* lanthanum platinum hydride LaPtH5 (C2/c, monoclinic): r2SCAN meta-GGA volume-specific absorption cross-section σ_abs/V of a small sphere in H₂O (400–700 nm) 13 μm²/μm³, volume-specific absorption cross-section σ_abs/V of a small sphere in H₂O (700–1350 nm) 5.4 μm²/μm³
* strontium gold zinc germanide Sr2Au4Zn3Ge (P-4m2, tetragonal): r2SCAN meta-GGA volume-specific absorption cross-section σ_abs/V of a small sphere in H₂O (400–700 nm) 19 μm²/μm³, volume-specific absorption cross-section σ_abs/V of a small sphere in H₂O (700–1350 nm) 3.6 μm²/μm³
* Zr6PdZn (I4/mmm): r2SCAN meta-GGA volume-specific absorption cross-section σ_abs/V of a small sphere in H₂O (400–700 nm) 16 μm²/μm³, volume-specific absorption cross-section σ_abs/V of a small sphere in H₂O (700–1350 nm) 3.6 μm²/μm³
* intermetallic La2ZnGa3Al4 (P-4m2, tetragonal): r2SCAN meta-GGA volume-specific absorption cross-section σ_abs/V of a small sphere in H₂O (400–700 nm) 11 μm²/μm³, volume-specific absorption cross-section σ_abs/V of a small sphere in H₂O (700–1350 nm) 4.0 μm²/μm³
* W3Al2Si4 (C2): r2SCAN meta-GGA volume-specific absorption cross-section σ_abs/V of a small sphere in H₂O (400–700 nm) 6.3 μm²/μm³, volume-specific absorption cross-section σ_abs/V of a small sphere in H₂O (700–1350 nm) 3.0 μm²/μm³
* silver tantalum selenide Ag2TaSe4 (P-42m, tetragonal): r2SCAN+rVV10 volume-specific absorption cross-section σ_abs/V of a small sphere in H₂O (400–700 nm) 3.9 μm²/μm³, volume-specific absorption cross-section σ_abs/V of a small sphere in H₂O (700–1350 nm) 5.4 μm²/μm³
* BaCuAuP (P4/nmm): r2SCAN meta-GGA volume-specific absorption cross-section σ_abs/V of a small sphere in H₂O (400–700 nm) 21 μm²/μm³, volume-specific absorption cross-section σ_abs/V of a small sphere in H₂O (700–1350 nm) 9.4 μm²/μm³
* ScPtAl2 (Cmcm): r2SCAN meta-GGA volume-specific absorption cross-section σ_abs/V of a small sphere in H₂O (400–700 nm) 18 μm²/μm³, volume-specific absorption cross-section σ_abs/V of a small sphere in H₂O (700–1350 nm) 5.0 μm²/μm³
* Mg8IrSn2 (Immm): r2SCAN meta-GGA volume-specific absorption cross-section σ_abs/V of a small sphere in H₂O (400–700 nm) 9.6 μm²/μm³, volume-specific absorption cross-section σ_abs/V of a small sphere in H₂O (700–1350 nm) 3.9 μm²/μm³
* intermetallic TiAg4Zn5 (P4/mmm, tetragonal): r2SCAN meta-GGA volume-specific absorption cross-section σ_abs/V of a small sphere in H₂O (400–700 nm) 19 μm²/μm³, volume-specific absorption cross-section σ_abs/V of a small sphere in H₂O (700–1350 nm) 3.6 μm²/μm³
* intermetallic Mg13Ag3 (P-6m2, hexagonal): r2SCAN meta-GGA volume-specific absorption cross-section σ_abs/V of a small sphere in H₂O (400–700 nm) 6.1 μm²/μm³, volume-specific absorption cross-section σ_abs/V of a small sphere in H₂O (700–1350 nm) 2.0 μm²/μm³
* intermetallic CaY4Al5 (P4/mmm, tetragonal): r2SCAN meta-GGA volume-specific absorption cross-section σ_abs/V of a small sphere in H₂O (400–700 nm) 12 μm²/μm³, volume-specific absorption cross-section σ_abs/V of a small sphere in H₂O (700–1350 nm) 3.3 μm²/μm³
* intermetallic CaZn2Ga3 (Immm, orthorhombic): r2SCAN meta-GGA volume-specific absorption cross-section σ_abs/V of a small sphere in H₂O (400–700 nm) 11 μm²/μm³, volume-specific absorption cross-section σ_abs/V of a small sphere in H₂O (700–1350 nm) 2.6 μm²/μm³
* Al4Ba2Ge3Si (P-4m2, tetragonal): r2SCAN meta-GGA volume-specific absorption cross-section σ_abs/V of a small sphere in H₂O (400–700 nm) 11 μm²/μm³, volume-specific absorption cross-section σ_abs/V of a small sphere in H₂O (700–1350 nm) 5.2 μm²/μm³
* Sr2ZnIn (Fm-3m): r2SCAN meta-GGA volume-specific absorption cross-section σ_abs/V of a small sphere in H₂O (400–700 nm) 29 μm²/μm³, volume-specific absorption cross-section σ_abs/V of a small sphere in H₂O (700–1350 nm) 8.2 μm²/μm³
* NOSb2Sr6 (Fm-3m, cubic): r2SCAN+rVV10 volume-specific absorption cross-section σ_abs/V of a small sphere in H₂O (400–700 nm) 4.6 μm²/μm³, volume-specific absorption cross-section σ_abs/V of a small sphere in H₂O (700–1350 nm) 14 μm²/μm³
* Ca2ScRh7As3 (I-4m2): r2SCAN meta-GGA volume-specific absorption cross-section σ_abs/V of a small sphere in H₂O (400–700 nm) 19 μm²/μm³, volume-specific absorption cross-section σ_abs/V of a small sphere in H₂O (700–1350 nm) 4.7 μm²/μm³
* intermetallic La7Co2Zn2 (Cmmm, orthorhombic): r2SCAN meta-GGA volume-specific absorption cross-section σ_abs/V of a small sphere in H₂O (400–700 nm) 17 μm²/μm³, volume-specific absorption cross-section σ_abs/V of a small sphere in H₂O (700–1350 nm) 5.5 μm²/μm³
* ordered Zr0.5Ti0.5V2 (I-4m2, tetragonal): r2SCAN meta-GGA volume-specific absorption cross-section σ_abs/V of a small sphere in H₂O (400–700 nm) 11 μm²/μm³, volume-specific absorption cross-section σ_abs/V of a small sphere in H₂O (700–1350 nm) 3.9 μm²/μm³
* In12GaBi3 (P4/mmm): r2SCAN meta-GGA volume-specific absorption cross-section σ_abs/V of a small sphere in H₂O (400–700 nm) 6.4 μm²/μm³, volume-specific absorption cross-section σ_abs/V of a small sphere in H₂O (700–1350 nm) 1.4 μm²/μm³
* La6As3PS2 (C2/m): r2SCAN+rVV10 volume-specific absorption cross-section σ_abs/V of a small sphere in H₂O (400–700 nm) 9.7 μm²/μm³, volume-specific absorption cross-section σ_abs/V of a small sphere in H₂O (700–1350 nm) 15 μm²/μm³
* BiP2SbZr4 (P-6m2, hexagonal): r2SCAN meta-GGA volume-specific absorption cross-section σ_abs/V of a small sphere in H₂O (400–700 nm) 12 μm²/μm³, volume-specific absorption cross-section σ_abs/V of a small sphere in H₂O (700–1350 nm) 5.7 μm²/μm³
* intermetallic Ba2SrMg2In2 (R-3m, rhombohedral): r2SCAN meta-GGA volume-specific absorption cross-section σ_abs/V of a small sphere in H₂O (400–700 nm) 20 μm²/μm³, volume-specific absorption cross-section σ_abs/V of a small sphere in H₂O (700–1350 nm) 4.8 μm²/μm³
* intermetallic Y5RuCu4 (P4/mmm, tetragonal): r2SCAN meta-GGA volume-specific absorption cross-section σ_abs/V of a small sphere in H₂O (400–700 nm) 26 μm²/μm³, volume-specific absorption cross-section σ_abs/V of a small sphere in H₂O (700–1350 nm) 7.7 μm²/μm³